N on O's site near the interface of amorphous HfO2 on amorphous InGaZn4O7, 0.5 Å into the amorphous InGaZn4O7 from interface 1 / TASK (remark: one site in one model; shallow levels aren't counted; the defect moves or rebonds away from this site; a more oxidized form may be more stable; its depth differs with its charge) / stable charge state at the VBM of amorphous InGaZn4O7: 5 e